Simulation summary

[SevenNet-l3i5 (machine-learned potential)] CaYO2Cl [C2/m], (010) facet, film 7.9 angstroms in thickness: surface energy = 0.70 J/m²